DFT results

Calculations on K2NaGeOF5 in #107 (+0.75% equibiaxial strain in (110)) with HSE06 hybrid DFT yield a calculated bandgap of 5.32 eV. Calculations on CaAlF5 in #71 with HSE06 hybrid DFT yield a calculated bandgap of 9.45 eV. Calculations on TaV2Si6 in #21 (+1.5% equibiaxial strain in (001)) with r2SCAN meta-GGA yield a calculated bandgap of 0.00 eV. With MVS, we obtain for BaMg2Ag3 in #123 a calculated bandgap of 0.00 eV. With r2SCAN meta-GGA, we obtain for Ag4C4N4Te3S in #6 a calculated bandgap of 1.91 eV. With HISS, we obtain for Ga8Te3Se in #38 a calculated bandgap of 0.00 eV. With DFT (PBEsol), we obtain for LiNbIrTl in #216 (using the LiNbIrAl cell parameters) a calculated bandgap of 0.76 eV. With rSCAN, we obtain for InAl2 in P-3m1 (-1% biaxial strain in the (0001) plane) a calculated bandgap of 0.00 eV.